First-principles data

rev-vdW-DF2 with HSE06 band edges predicts that Sb substituting for Zn in Zn4SeS3 (P-43m, No. 215) (ordered compound, μi set to the pure elements) (remark: not checked against measurements) has a defect formation enthalpy with the Fermi energy at midgap of 2.74 eV and a q minimizing the formation energy E_f(q) at EF = Eg/2 above the VBM of 1 e.

r2SCAN+rVV10 with HSE06 band edges predicts that Br substituting for Se in Ge4SeS3 (P-1, No. 2) (ordered compound, μi set to the pure elements) (remark: not checked against measurements) has a defect formation enthalpy with the Fermi energy at midgap of 0.43 eV and a q minimizing the formation energy E_f(q) at EF = Eg/2 above the VBM of 1 e.

r2SCAN+rVV10 with HSE06 band edges gives Pd on Cd's site in wurtzite CdSe (P63mc) (with the pure elements as reservoirs) (remark: not checked against measurements) a defect formation enthalpy with the Fermi energy at midgap of 2.43 eV and a q minimizing the formation energy E_f(q) at EF = Eg/2 above the VBM of 0.00 e.

HSE06 gives Sn substituting for Te in BiSbTe3 (P2/m, No. 10) (ordered-alloy host, defect on the 2n position with 1 Sb and 2 Bi neighbours (mean distance 3.04 Å), pure elements as chemical-potential references, Δμ = 0) (remark: an unsure finite-size correction; not checked against measurements) a defect formation enthalpy with the Fermi energy at midgap of 1.08 eV, a q minimizing the formation energy E_f(q) at EF = Eg/2 above the VBM of -2 e, a formation energy (charge +2, Fermi level at VBM) of 0.95 eV, a formation energy (charge 0, Fermi level at VBM) of 1.28 eV and a formation energy (charge -2, Fermi level at VBM) of 1.72 eV.